| crystal | space group | functional | result | experimental value |
|---|---|---|---|---|
| Li6Bi8O24 | P-1 | r²SCAN+rVV10 | mass per unit volume 7.10 g/cm³; signed distance to the hull of all other phases (positive above) 132 meV/atom; E_coh 3.75 eV per atom | - |
| Y2Te3 | R-3m | vdW-DF3-opt2 | mass per unit volume 5.52 g/cm³ | - |
| KVO4H2 | P212121 | DFT-r2SCAN | mass per unit volume 2.42 g/cm³; signed distance to the hull of all other phases (positive above) 29 meV/atom; E_coh 4.65 eV per atom | - |
| TiLi4O4 | Cmcm | r²SCAN+rVV10 | mass per unit volume 2.64 g/cm³; signed distance to the hull of all other phases (positive above) 4 meV/atom; E_coh 5.14 eV per atom | - |
| BOBr | Pnma | rev-vdW-DF2 | mass per unit volume 2.96 g/cm³ | - |
| AlCdSbS | R3m | r²SCAN+rVV10 | mass per unit volume 4.51 g/cm³; signed distance to the hull of all other phases (positive above) 36 meV/atom; E_coh 3.29 eV per atom | - |
| In2PtTe2Se2 | P3m1 | r²SCAN+rVV10 | mass per unit volume 6.91 g/cm³; signed distance to the hull of all other phases (positive above) 21 meV/atom; E_coh 3.64 eV per atom | - |
| ZrHfN2 | P63/mmc | DFT-r2SCAN | mass per unit volume 10.40 g/cm³; signed distance to the hull of all other phases (positive above) -34 meV/atom; E_coh 7.38 eV per atom; total density of states (TDOS) at E_F 0.06 per eV per atom | - |
| Dy3CdO2B2H8Br4F | Pm | r²SCAN+rVV10 | mass per unit volume 5.46 g/cm³; signed distance to the hull of all other phases (positive above) 35 meV/atom | - |
| FeCu2SiS4 | Pmn21 | DFT-r2SCAN | mass per unit volume 3.94 g/cm³; signed distance to the hull of all other phases (positive above) -9 meV/atom; E_coh 4.18 eV per atom | density 3.85 g/cm³ (orthorhombic, calculated from X-ray cell) |
| ZnGeO3 ilmenite | - | r²SCAN+rVV10 | mass per unit volume 6.29 g/cm³; signed distance to the hull of all other phases (positive above) 13 meV/atom; E_coh 4.65 eV per atom | - |
| Al7Pd16Hf6 | Fm-3m | DFT (LDA) | mass per unit volume 11.13 g/cm³; signed distance to the hull of all other phases (positive above) 10 meV/atom; total density of states (TDOS) at E_F 0.48 per eV per atom | - |
| CuPd(HCO3)(NO3)3 | P21 | r²SCAN+U+rVV10 | mass per unit volume 2.94 g/cm³ | - |
| CoU6 | I4/mcm | DFT-r2SCAN | mass per unit volume 18.32 g/cm³; signed distance to the hull of all other phases (positive above) 40 meV/atom; E_coh 5.36 eV per atom; total density of states (TDOS) at E_F 1.64 per eV per atom | density 17.7 g/cm³ |
| CaAl2Si2O7(OH)2·H2O | Pna21 | DFT-r2SCAN | mass per unit volume 3.11 g/cm³; signed distance to the hull of all other phases (positive above) -3 meV/atom; E_coh 5.53 eV per atom | CaAl2Si2O7(OH)2(H2O) (lawsonite, Cmcm): density 3.101 g/cm³ (298 K, X-ray diffraction) |
| AlScSr3N4 | Pnna | r²SCAN+rVV10 | mass per unit volume 4.31 g/cm³; signed distance to the hull of all other phases (positive above) 29 meV/atom; E_coh 4.97 eV per atom | - |